ScPdNiGa (space group F4̄3m), (110) face, slab thickness = 6.5 Å
functional: HSE06
density of states within about 0.2 eV of the Fermi level: 0.466 states/eV per atom

Ca₆ZnAl (space group I4/mmm), (100) face, slab thickness = 5.3 Å
functional: PBEsol
remark: doubtful
density of states within about 0.2 eV of the Fermi level: 0.924 states/eV per atom

Ca₂Pd₆Si (space group R3̄m), (0001) face, slab thickness = 20.2 Å
functional: HSE06
density of states within about 0.2 eV of the Fermi level: 0.266 states/eV per atom

NpS2 (space group P4/nmm)
functional: r2SCAN
density of states within about 0.2 eV of the Fermi level: 0.664 states/eV per atom
spin polarisation near the Fermi level: 72.03 %
largest spin moment on one atom: 3.579 μB

La₃Co₃Bi (space group P6₃/m), (0001) face, slab thickness = 10.6 Å
functional: PBEsol
density of states within about 0.2 eV of the Fermi level: 0.920 states/eV per atom
largest spin moment on one atom: 0.000 μB
spin polarisation near the Fermi level: -25.62 %

Ti₄C₂SbP (space group P6̄m2), (112̄0) face, slab thickness = 4.8 Å
functional: r2SCAN
density of states within about 0.2 eV of the Fermi level: 0.484 states/eV per atom

SrHg3 (space group P63/mmc)
functional: PBEsol
density of states within about 0.2 eV of the Fermi level: 0.462 states/eV per atom

MoCoNi₂Si₅ (space group Imm2), (010) face, slab thickness = 7.6 Å
functional: optPBE-vdW
density of states within about 0.2 eV of the Fermi level: 0.498 states/eV per atom

Y₂FeNiGe₄ (space group Amm2)
functional: r2SCAN
density of states within about 0.2 eV of the Fermi level: 0.571 states/eV per atom

Ti4SnPN2 (space group P-6m2), (11-20) surface, 4.7 Å film
functional: HSE06
density of states within about 0.2 eV of the Fermi level: 0.441 states/eV per atom

FeCo4, (0001) film, about 8 Å thick ({111} on the underlying cubic axes), with Pt for the outermost Co
functional: PBEsol
density of states within about 0.2 eV of the Fermi level: 0.901 states/eV per atom
spin polarisation near the Fermi level: -36.20 %
largest spin moment on one atom: 2.551 μB

NbSe₅ (space group Cmcm), isolated sheet, layer number N = 1
functional: BEEF-vdW
density of states within about 0.2 eV of the Fermi level: 0.307 states/eV per atom

Nb₄Mo (space group I4/m), (101) face, slab thickness = 8.8 Å
functional: PBEsol
density of states within about 0.2 eV of the Fermi level: 1.137 states/eV per atom

AgCu₄ (space group P4/nmm), (110) face, slab thickness = 7.6 Å
functional: HSE06
density of states within about 0.2 eV of the Fermi level: 0.225 states/eV per atom

ZrTiTe₃ (space group P2₁/m)
functional: vdW-DF3-opt2
density of states within about 0.2 eV of the Fermi level: 0.620 states/eV per atom

HfTi₃Bi₂P₂ (space group P3m1), (112̄0) face, slab thickness = 9.2 Å
functional: r2SCAN
density of states within about 0.2 eV of the Fermi level: 0.493 states/eV per atom